Calculations on C8H24FeN2Se10Sn4 in No. 82 with r2SCAN+rVV10 yield a hole effective mass in the ab plane of 2.0 m₀ and a hole effective mass along c of 12 m₀. With DFT-r2SCAN, we obtain for K3O4Pa in No. 13 a hole effective mass at 7° from [101] of 5.6 m₀, an effective mass of holes in the b direction of 10 m₀ and a hole effective mass at 4° from [10−1] of 16 m₀. Calculations on CuSe3TiTl in No. 11 with DFT-r2SCAN yield an effective mass of holes in the b direction of 0.42 m₀, a hole effective mass at 3° from [101] of 1.3 m₀ and a hole effective mass at 14° from [10−1] of 22 m₀. Calculations on AuInSe2 in I-42m with r2SCAN+rVV10 yield a hole effective mass in the ab plane of 3.4 m₀ and a hole effective mass along c of 0.57 m₀. Calculations on CaTiN2 in R-3m with DFT-r2SCAN yield a hole effective mass in the ab plane of 0.32 m₀ and a hole effective mass along c of 0.90 m₀. With r2SCAN+rVV10, we obtain for KCaI3 (potassium calcium iodide) in No. 63 a hole effective mass along c of 1.5 m₀, an effective mass of holes in the b direction of 1.7 m₀ and a hole eff. mass (a direction) of 1.9 m₀. Calculations on Cl2FTb in No. 15 with DFT-r2SCAN yield a hole band mass in a direction inclined at 3° to [001] of 0.81 m₀, an effective mass of holes in the b direction of 9.6 m₀ and a hole effective mass at 3° from the a* axis of 13 m₀. Calculations on HfO6Sr2V in No. 12 with r2SCAN+U yield an effective mass of holes in the b direction of 4.9 m₀ and an effective mass of holes along c* of 7.1 m₀. Calculations on Ca2Cl8CrNa in No. 10 with r2SCAN+U+rVV10 yield a hole eff. mass (a direction) of 7.2 m₀, an effective mass of holes in the b direction of 14 m₀ and a hole effective mass along c of 15 m₀. With DFT-r2SCAN, we obtain for Ag2HgO4 in I41/a a hole effective mass in the ab plane of 3.2 m₀ and a hole effective mass along c of 9.4 m₀. Calculations on LiS4TlY2 in No. 63 with DFT-r2SCAN yield a hole eff. mass (a direction) of 0.51 m₀, an effective mass of holes in the b direction of 0.87 m₀ and a hole effective mass along c of 2.0 m₀. With r2SCAN+rVV10, we obtain for C3H10N2O2 in No. 33 a hole effective mass along c of 4.0 m₀ and an effective mass of holes in the b direction of 5.0 m₀.